Formula, Case, Method, Remark, Result
aminated m-HfO₂(001) with 3.8 bridging NH₂/nm² and 3.8 bridging OH/nm², "O atom (bonded to H and C; donating an H bond to O) of intact adsorbed acetic acid, areal coverage of 0.95 per square nanometer", PBEsol ΔSCF on r2SCAN+rVV10 geometries, "not checked against measurements; the surface is metastable, as it has a lower form; at best metastable, as a reacted form is lower; a bond of the surface opens", O 1s CLS vs. gaseous AcOH (O site bonded to H and C) -2.87 eV
amorphous Ga-Zn oxide (Ga:Zn = 5:1), "O atom (bonded to 3 Ga; 2.81 Å from the defect) at interstitial H (charge -1; as H on metal; nearest metals Ga at 1.5 Å, Ga at 1.8 Å, Ga at 3.0 Å, Ga at 3.1 Å and Ga at 3.2 Å)", LAK on r2SCAN geometries, such values missed their lab check; a learned potential made the glass; usually not the lowest form at this charge, C_Q(¹⁷O) 4.37 MHz